Computed values

r²SCAN molecular dynamics predicts that one impact of a neutral 25 eV C atom on bare Si(100)-p(2×2) surface with asymmetric dimers (incident at 90° to the surface plane, undeflected path 1.79 and 0.84 Å from Si atoms at the top and 1.4 Å below it, respectively, target temperature 0 K, depth increasing inward from the highest host atom) (remark: one trajectory, not a mean) has a potential energy change at 18.4 fs of 7.52 eV, a potential energy change at 19 fs of 7.54 eV, a potential energy change at 39.3 fs of 5.25 eV, a potential energy change at 71.4 fs of 10.11 eV, a potential energy change at 163.8 fs of 15.18 eV and a potential energy change at 286.3 fs of 11.89 eV.

r²SCAN molecular dynamics predicts that one impact of a neutral 35 eV Ar atom on rearranged form of amorphous Si3N4 with NH2 and NH (incident along the normal, on a line that passes 1.12 Å from N 4.2 Å below the top and 0.41 Å from Si 5.2 Å below the top, slab at 0 K, depths below the host's highest atom, negative above it) (remark: one trajectory, not a mean; a learned potential made the glass) has a potential energy change at 256.9 fs of 7.97 eV and a potential energy change at 297.4 fs of 7.58 eV.

r²SCAN molecular dynamics gives the recoil ejection of Ga from the surface of bare (010) surface of β-Ga2O3 in a reconstructed form (single trajectory, Ga bonded to 4 O atoms of the slab and 0.29 Å lower than the highest atom, given 14.6 eV of kinetic energy along the outward normal, 1.37 nm² supercell, T = 0 K) a potential energy change at 78.19 fs of 9.49 eV, a potential energy change at 91.75 fs of 10.16 eV and a potential energy change at 109.16 fs of 10.37 eV.

r²SCAN molecular dynamics gives the recoil ejection of O from the surface of initially bare Al(111), then modified (added O: 7.3 per nm²) (kick along the outward normal to the O atom, which has 3 O-Al bonds to the surface and is outermost, 0.83 nm² cell at 0 K, one trajectory after a recoil of 10.56 eV) a potential energy change at 57.34 fs of 8.44 eV, a potential energy change at 72.28 fs of 8.64 eV and a potential energy change at 88.89 fs of 8.87 eV.

r²SCAN molecular dynamics predicts that the recoil ejection of Zr from the surface of hydroxylated monoclinic ZrO2 (-111) surface with a bridging-OH density of 4.5 nm⁻² (single trajectory, Zr bonded to 6 O atoms of the slab and 2.05 Å lower than the highest atom, given 23.0 eV of kinetic energy along the outward normal, 1.33 nm² supercell, T = 0 K) (remark: may be off, as the trajectory didn't conserve energy well) has a potential energy change at 7.85 fs of 1.94 eV, a potential energy change at 16.21 fs of 4.75 eV, a potential energy change at 23.68 fs of 6.97 eV, a potential energy change at 34.18 fs of 9.18 eV, a potential energy change at 47.68 fs of 11.57 eV and a potential energy change at 64.18 fs of 13.15 eV.

r²SCAN molecular dynamics predicts that one impact of a neutral 25 eV Ar atom on hydroxylated monoclinic HfO2(-111), with 2.3 terminal OH and 2.3 bridging OH per nm², after 4.6 exchanges per nm² of OH for Cl (incident along the normal, aimed at a point 0.1 Å from the highest Hf atom, on a line that passes 1.97 Å from Cl 1.2 Å above the top and 0.10 Å from Hf 0.3 Å below the top, slab at 0 K, depths below the host's highest atom, negative above it) (remark: the total energy wasn't well conserved; one trajectory, not a mean) has a potential energy change at 36.3 fs of 14.47 eV, a potential energy change at 47.8 fs of 3.75 eV, a potential energy change at 57 fs of 4.55 eV, a potential energy change at 66 fs of 5.07 eV, a potential energy change at 75.1 fs of 5.84 eV and a potential energy change at 117.7 fs of 9.64 eV.

r²SCAN molecular dynamics gives one impact of a neutral 50 eV Ar atom on bare amorphous Al2O3 (impinging along the normal, 0.1 Å from the highest Al atom, its line 0.10 Å from an Al 0.5 Å down from the top and 1.69 Å from an O at the top, 0 K slab, depth counted downward from the host's highest atom, negative above it) (remark: one trajectory, not a mean; a learned potential made the glass) a potential energy change at 259 fs of 15.75 eV.

r²SCAN molecular dynamics predicts that one impact of a neutral 25 eV Cl atom on bare Cu(111) (incident along the normal, aimed at a point 0.1 Å from the highest Cu atom, on a line that passes 0.10 Å from Cu at the top and 1.36 Å from Cu 2.1 Å below the top, slab at 0 K, depths below the host's highest atom, negative above it) (remark: one trajectory, not a mean) has a potential energy change at 46.8 fs of 4.91 eV, a potential energy change at 64.2 fs of 11.07 eV, a potential energy change at 82.7 fs of 10.40 eV, a potential energy change at 103.6 fs of 13.92 eV, a potential energy change at 126.9 fs of 13.97 eV and a potential energy change at 169.7 fs of 12.39 eV.

r²SCAN molecular dynamics predicts that the recoil ejection of WO from the surface of clean W(110) + 3.5 O/nm² (outward-normal kick to the whole WO group incl. shared ligands, 10 W-W and 2 O-W bonds to the surface, W 1.15 Å below the highest atom, 0.85 nm² cell, 0 K, single trajectory at 11.77 eV recoil) has a potential energy change at 195.16 fs of 10.27 eV, a potential energy change at 267.15 fs of 10.60 eV and a potential energy change at 363.15 fs of 10.44 eV.

r²SCAN molecular dynamics gives the recoil ejection of Cl from the surface of Cl-substituted monolayer MoS2 (1.4 Cl per nm² on S sites) (outermost surface Cl, 3-fold coordinated to Mo, one run after a 3.066 eV kick straight out along the normal, lateral cell area 1.40 nm², 0 K) (remark: the fragment may still share charge with the slab where its flight was stopped) a potential energy change at 14.46 fs of 0.57 eV, a potential energy change at 27.32 fs of 1.00 eV, a potential energy change at 44.92 fs of 1.35 eV, a potential energy change at 65.51 fs of 1.80 eV, a potential energy change at 85.65 fs of 2.11 eV and a potential energy change at 115.37 fs of 2.23 eV.

r²SCAN molecular dynamics predicts that the recoil ejection of TiCl2 from the surface of (100) surface of TiN, initially bare, where 2.8 N per nm² are each replaced by 3 Cl (Ti at z_top − 2.69 Å (z_top = highest atom), TiCl2 kicked as one unit along the outward normal with its shared ligands, bonded to the surface via 3 Ti-N and 5 Cl-Ti, A = 0.71 nm², T = 0 K, 11.29 eV recoil, single trajectory) has a potential energy change at 13.69 fs of 1.85 eV, a potential energy change at 27.9 fs of 3.96 eV, a potential energy change at 43.75 fs of 5.05 eV, a potential energy change at 60.03 fs of 5.77 eV, a potential energy change at 84.21 fs of 6.27 eV and a potential energy change at 108.21 fs of 6.52 eV.